DFT results

lone S adatom on Ti-terminated TiN(111) with nothing else adsorbed; transition-state theory on rev-vdW-DF2 (remark: the same calculation in r2SCAN+rVV10 missed its lab check on barriers; the program warned about an electronic state); hopping rate per path in the easiest direction at 25 °C: 3.4e+09 s⁻¹; hopping rate per path in the easiest direction at 100 °C: 1.3e+10 s⁻¹; hopping rate per path in the easiest direction at 250 °C: 5.6e+10 s⁻¹
isolated In adatom on H-covered Ru(0001) (1 ML H, fcc sites); transition-state theory on RPBE with r²SCAN+rVV10's prefactor (remark: the same calculation in r2SCAN+rVV10 missed its lab check on barriers; only a scale, as the barrier is under 3 kT); hopping rate per path in the easiest direction at 25 °C: 1.6e+11 s⁻¹; hopping rate per path in the easiest direction at 100 °C: 2.4e+11 s⁻¹; hopping rate per path in the easiest direction at 250 °C: 3.7e+11 s⁻¹; hopping rate per path in the easiest direction at 400 °C: 4.8e+11 s⁻¹
single W adatom on Pd(1 ML, pseudomorphic)/Cu(100); transition-state theory on PBEsol (remark: not checked against measurements; the adatom is metastable, as it's lower once it enters or rearranges the surface; the adatom is partly embedded, or the surface buckles under it; probably depends on the cell's size; the added element's arrangement is assumed; the prefactor is assumed, and may be tenfold off); hopping rate per path in the easiest direction at 25 °C: 86000 s⁻¹; hopping rate per path in the easiest direction at 100 °C: 4.1e+06 s⁻¹; hopping rate per path in the easiest direction at 250 °C: 3.6e+08 s⁻¹; hopping rate per path in the easiest direction at 400 °C: 4.6e+09 s⁻¹
isolated Pt adatom on two pseudomorphic Ag layers grown on Pt(111); transition-state theory on RPBE with PBEsol's prefactor (remark: not checked against measurements; the added element's arrangement is assumed; only a scale, as the barrier is under 3 kT); hopping rate per path in the easiest direction at 250 °C: 2e+11 s⁻¹; hopping rate per path in the easiest direction at 400 °C: 3.3e+11 s⁻¹